| Compound | Symmetry | Functional | Result |
|---|---|---|---|
| Nb₃B₃C | No. 63 | DFT (r2SCAN) | hyperbolic bandwidth 0.00 eV; mean imaginary part of the interband dielectric function from 800 to 2500 nm 40 |
| V₅RhPt₄ | No. 123 | DFT (r2SCAN) | per-atom electron population of the occupied V(3d) states 3.9; mean energy of the filled vanadium 3d states measured from the Fermi level -1.86 eV; per-atom electron population of the occupied Rh(4d) states 8.2; mean energy of the filled rhodium 4d states measured from the Fermi level -3.19 eV; per-atom electron population of the occupied Pt(5d) states 8.8; mean energy of the filled platinum 5d states measured from the Fermi level -4.34 eV |